Simulation summary

At the transition-state theory on rev-vdW-DF2//r2SCAN+rVV10 level, the reaction AlEt3 → AlEt2* + Et* (AlEt3 = triethylaluminium) at a full inhibitor layer of aniline (bound by aniline → C6H6N* + ½ H2; 2.7 per nm²), less one molecule per cell, on bare W(110) slab (1.48 nm² cell, gas at 10 Pa) (remark: not checked against measurements; the product can fall back, so it assumes a further step that takes 1 s; with estimated vibrations) shows a log10 of the net rate per site in s⁻¹, ignoring competing reactions (150 °C) of 2.6, a log10 of the net rate per site in s⁻¹, ignoring competing reactions (250 °C) of 2.1 and a log10 of the net rate per site in s⁻¹, ignoring competing reactions (350 °C) of 0.0.
According to transition-state theory on optB88-vdW//r2SCAN+rVV10, the reaction [C4H9S]* + InMe3 → Me* + [C4H9S]InMe2 (InMe3 = trimethylindium) at a full inhibitor layer of butanethiol (bound by BuSH + OH* → C4H9S* + H2O; 3.3 per nm²) on amorphous HfO2 with 6.7×10¹⁴ OH/cm² (1.19 nm² cell, gas at 10 Pa) (remark: not checked against measurements; from a constrained structure, not a true saddle; one patch of a glass that a learned potential made; the products lie above the transition state; the separated products may be too high; with estimated vibrations) has a log10 of the net rate per site in s⁻¹, ignoring competing reactions (150 °C) of -3.4, a log10 of the net rate per site in s⁻¹, ignoring competing reactions (250 °C) of -1.8 and a log10 of the net rate per site in s⁻¹, ignoring competing reactions (350 °C) of -1.3.
According to transition-state theory on rev-vdW-DF2//r2SCAN+rVV10, the reaction O-H* + HfCl4 → O-HfCl3* + HCl at a full inhibitor layer of (dimethylamino)dimethyl(octyl)silane (bound by SiMe2(nOct)(NMe2) + H* → SiC10H23* + C2H7N; 2.8 per nm²) on amorphous SiO2 with 4.1×10¹⁴ OH/cm² (1.45 nm² cell, gas at 10 Pa) (remark: not checked against measurements; one patch of a glass that a learned potential made; the slab has a lower form; with estimated vibrations) has a log10 of the net rate per site in s⁻¹, ignoring competing reactions (150 °C) of -23.6, a log10 of the net rate per site in s⁻¹, ignoring competing reactions (250 °C) of -19.3 and a log10 of the net rate per site in s⁻¹, ignoring competing reactions (350 °C) of -16.3.
At the transition-state theory on optB88-vdW//r2SCAN+rVV10 level, the reaction GaMe3 → GaMe2* + Me* (GaMe3 = trimethylgallium) at a full inhibitor layer of butanethiol (bound by BuSH → C4H9S* + ½ H2; 5.6 per nm²), less one molecule per cell, on bare TiN(100) (1.78 nm² cell, gas at 10 Pa) (remark: not checked against measurements; from a constrained structure, not a true saddle; the inhibitors move aside, over an unknown barrier; the product can fall back, so it assumes a further step that takes 1 s; the reference layer relaxed to a lower form; with estimated vibrations) shows a log10 of the net rate per site in s⁻¹, ignoring competing reactions (150 °C) of -23.7, a log10 of the net rate per site in s⁻¹, ignoring competing reactions (250 °C) of -22.1 and a log10 of the net rate per site in s⁻¹, ignoring competing reactions (350 °C) of -21.0.
At the transition-state theory on rev-vdW-DF2//r2SCAN+rVV10 level, the reaction HfCl4 → HfCl3* + Cl* at a full inhibitor layer of aniline (bound by aniline → C6H6N* + ½ H2; 3.7 per nm²) on bare Cu(110) slab (1.08 nm² cell, gas at 10 Pa) (remark: not checked against measurements; from a constrained structure, not a true saddle; the inhibitors move aside, over an unknown barrier; the product can fall back, so it assumes a further step that takes 1 s; with estimated vibrations) shows a log10 of the net rate per site in s⁻¹, ignoring competing reactions (150 °C) of -9.1, a log10 of the net rate per site in s⁻¹, ignoring competing reactions (250 °C) of -9.7 and a log10 of the net rate per site in s⁻¹, ignoring competing reactions (350 °C) of -10.1.